DFT results

1. tetragonal NbCs2ClI5 (I4mm, No. 107), neutral Cl-site vacancy, 36-atom cell, μi = μi(pure element): DFT-LDA (remark: doubtful: it includes the strain energy of another functional's geometry) E_f 2.76 eV
2. orthorhombic Sc2CaSiN4 (Cmcm, No. 63), neutral Sc-site vacancy, 48-atom cell, μi = μi(pure element): MACE-MPA-0 (machine-learned potential) E_f 6.54 eV
3. CrPt6Ni (P4/mmm), neutral Cr vacancy, 32-atom cell, from the pure elements: MACE-MPA-0 (machine-learned potential) E_f 1.68 eV
4. orthorhombic Ga6Co5Mn (Immm, No. 71), neutral Mn-on-Co antisite (site 1 of 3), 24-atom cell, μi = μi(pure element): PET-OMat-S (machine-learned potential) E_f 0.56 eV
5. rhombohedral Rh3Ti4 (R-3, No. 148), neutral Ti-site vacancy (next to 8 Ti), Rh-rich case, periodic cell with 28 atoms: PET-MAD-S 1.6 (machine-learned potential) E_f -0.30 eV
6. rhombohedral AgPd3Se6 (R3, No. 146), neutral Se-on-Pd antisite (site 2 of 3), 40-atom cell, μi = μi(pure element): DFT (PBEsol) (remark: doubtful) E_f 1.63 eV
7. monoclinic SnPb4S5 (C2/m, No. 12), neutral Sn-on-Pb antisite (site 1 of 2), 30-atom cell, μi = μi(pure element): DFT-LDA (remark: doubtful: it includes the strain energy of another functional's geometry) E_f 0.32 eV
8. orthorhombic W5NbTa2 (Pmm2, No. 25), neutral W-site vacancy (site 2 of 3), 32-atom cell, μi = μi(pure element): PET-MAD-S 1.6 (machine-learned potential) E_f 3.90 eV